DFT results

Within DFT-LDA, monoclinic Zn₂Ga₄SeS₇ (Pm) (remark: doubtful: it includes the strain energy of another functional's geometry) is found to have an energy of mixing from ZnGa2Se4 and ZnGa2S4 in the R3m structure of 2.671 meV/atom.
monoclinic ZnGa₂Se₂S₂ (Pm) was studied in DFT-LDA (remark: doubtful: it includes the strain energy of another functional's geometry), where its energy of mixing from ZnGa2Se4 and ZnGa2S4 in the R3m structure equals 8.224 meV/atom.